DFT results

CaFeTeO6 (#149) (↑↑↓) was studied in PBEsol, where its largest spin moment on one atom equals 1.683 μB.